Q: What does PBE0-D3(BJ) on r2SCAN+rVV10 geometries give for the reaction Hf-O + HCl → Hf-Cl + H-O of one molecule with one Hf-O bond in non-crystalline HfAl2O5 (single typical site, bond length 2.27 Å, first shell of target Hf: 7 O, of leaving O: 3 Al and 1 Hf, angles to the bond at O: 79°, 100°, 125°) (remark: the same calculation in r2SCAN+rVV10 missed its lab check on reaction energies; a learned potential made the glass; other bonds change too; the search is unsure in glasses with a metal; the molecule falls apart with no barrier)?
A: The energy of reaction from the separated gas molecule and glass, negative when energetically favored is 1.13 eV.

Task: estimate the rev-vdW-DF2//r2SCAN+rVV10 result for the reaction NH* → N* + H* (decomposition of an adsorbed fragment; the group's H moves to a surface Ge atom that is two bonds from its site) bridging the two atoms of one dimer (Ge and Ge) on Ge(001)-(2×1), bare except at the reaction site (A = 2.56 nm² per surface cell) (remark: not checked against measurements; a state with two lone dangling bonds may have a lower, spin-polarized form; its electronic state is in doubt; other bonds change too; the surface rearranged as it relaxed).
Answer: E_rxn 0.67 eV

Task: estimate the optB88-vdW//rev-vdW-DF2 result for N2H4* → NH2NH* + H* on Ru(0001) precovered with 5.9 C2H5/nm² (in-plane cell area 1.02 nm²) (remark: not checked against measurements).
Answer: ΔE_rxn (species adsorbed separately) -0.88 eV

Task: estimate the optB88-vdW//rev-vdW-DF2 result for the dissociation of adsorbed Ta(CH3O)5(NH) to adsorbed Ta(CH3O)5 and NH on N-terminated ε-TaN(10-11) (remark: this method puts whole depositions too far uphill).
Answer: ΔE_rxn (species adsorbed separately) -0.98 eV

Task: estimate the rev-vdW-DF2 result for the surface reaction Al(N(CH3)2)2Cl(ads) → Al(N(CH3)2)2(ads) + Cl(ads) on Ni2Al3(10-11) with Al termination (remark: this method puts whole depositions too far uphill).
Answer: ΔE_rxn (species adsorbed separately) 0.34 eV

Q: What does RPBE//rev-vdW-DF2 give for the reaction Sc(Me-amd)Cp2* → Sc(Me-amd)(Cp)* + (Cp)* on Al/Sc-terminated Al3Sc(111) (Me-amd: N,N'-dimethylacetamidinate) (remark: this method puts whole depositions too far uphill)?
A: The ΔE_rxn (species adsorbed separately) is -0.52 eV.

Task: estimate the optB88-vdW//rev-vdW-DF2 result for the reaction SiHCl3* → SiHCl2* + Cl* on Ni/Si-terminated NiSi(111) precovered with 1.9 Me-amd per nm² (1.54 nm² cell, Me-amd: N,N'-dimethylacetamidinate) (remark: not checked against measurements; the layer rearranges into a higher form than its reference, and a lower one may exist; the search may have missed a lower arrangement of the layer).
Answer: ΔE_rxn (species adsorbed separately) -1.12 eV

Task: estimate the RPBE//rev-vdW-DF2 result for the reaction AlH(MeCp)* → Al(MeCp)* + H* on Al-terminated D023-ZrAl3(110) (remark: this method puts whole depositions too far uphill).
Answer: ΔE_rxn (species adsorbed separately) -0.11 eV

Q: What does r2SCAN+rVV10//rev-vdW-DF2 give for the reaction Rh(CH3)(CO)2* → Rh(CO)2* + CH3* on Rh(100) (remark: this method puts whole depositions too far uphill)?
A: The ΔE_rxn (species adsorbed separately) is -0.20 eV.

Task: estimate the rev-vdW-DF2 result for the surface reaction Al(CH3)F_ads → AlF_ads + CH3_ads over Pt(111) (remark: this method puts whole depositions too far uphill; a bond is so stretched that an adsorbate may be little more than its pieces).
Answer: ΔE_rxn (species adsorbed separately) -0.37 eV

Task: estimate the rev-vdW-DF2 result for the reaction CH2NH* → CH2N* + H* on Al/Cu-terminated θ-CuAl2(101) (remark: not checked against measurements).
Answer: ΔE_rxn (species adsorbed separately) 0.06 eV

Task: estimate the rev-vdW-DF2//r2SCAN+rVV10 result for the etch step Cl(g) → Cl (on its neighbour Si), with none of the surface's bonds parted (the first reaction of Cl• near the Si-Si back bond of (*Si)2SiF2; once the site has reacted with 1 F2) on F-terminated Si(100)-(2×1), one F per dimer atom (surface area of 1.18 nm² per cell) (remark: not checked against measurements; the path was followed in a higher electronic state; without the halogen atom's spin-orbit coupling).
Answer: energy of reaction, separated reactants to product -1.58 eV

Task: estimate the RPBE//rev-vdW-DF2 result for HCOOH* → COOH* + H* on Ir(111) precovered with 2.9 PF3/nm² (in-plane cell area 1.03 nm²) (remark: not checked against measurements).
Answer: ΔE_rxn (species adsorbed separately) -0.63 eV

Q: What does RPBE//rev-vdW-DF2 give for Ni(TMEDA)Cl2* + AlI2* → Ni(TMEDA)Cl* + AlClI2* on Al-terminated NiAl(100) (tmeda: tetramethylethylenediamine) (remark: this method puts whole depositions too far uphill; an adsorbate has partly split)?
A: The ΔE_rxn (species adsorbed separately) is -0.46 eV.

Q: What does optB88-vdW//rev-vdW-DF2 give for the reaction SiCl2CH3* → CH3* + SiCl2* on Si-terminated Mo5Si3(110) (remark: not checked against measurements)?
A: The ΔE_rxn (species adsorbed separately) is -0.09 eV.

Q: What does RPBE//rev-vdW-DF2 give for MoCl4* + SiI3* → MoCl3* + SiClI3* on Mo/Si-terminated t-MoSi2(110) (remark: this method puts whole depositions too far uphill)?
A: The ΔE_rxn (species adsorbed separately) is 0.77 eV.